Simulation summary

| Formula | Space group | Functional | Remark | Formation enthalpy [eV atom⁻¹] |
|---|---|---|---|---|
| BiI6InNa2 | R3, No. 146 | LDA | - | -1.25 |
| O8SnTi2Zn2 | C2/m, No. 12 | PBEsol | - | -2.24 |
| Cu2In3Sb2 | C2/m, No. 12 | optPBE-vdW | doubtful: it includes the strain energy of another functional's geometry | 0.12 |
| Se3V2 | C2/m, No. 12 | vdW-DF2 | doubtful: it includes the strain energy of another functional's geometry | -0.54 |
| BiCs6S6Sb | R3m, No. 160 | PET-OMAD-S (machine-learned potential) | - | -0.95 |
| CoGe8IrPd2 | C2, No. 5 | r²SCAN | - | -0.14 |
| Ti2NbHfSi4 | Pmmm | LDA | - | -0.55 |
| Ga4GeSb2Se | I-42m, No. 121 | TPSS | doubtful: it includes the strain energy of another functional's geometry | -0.18 |
| CaNiSi2 | R-3m, No. 166 | SCAN | doubtful: it includes the strain energy of another functional's geometry | -0.58 |
| NbSTe3Zr | P3m1, No. 156 | optPBE-vdW | - | -0.78 |
| Bi2OSr4 | I4mm, No. 107 | PBEsol+D3 | doubtful: it includes the strain energy of another functional's geometry | -1.71 |
| C2Ga2TaZr3 | P-3m1, No. 164 | OFR2 | doubtful: it includes the strain energy of another functional's geometry | -0.78 |